Calculated properties

Crystal & Space group & Method & Energy of formation [eV/atom] \\
\hline
Cd3S2Se & Immm & PET-OMAD-S (machine-learned potential) & -0.51 \\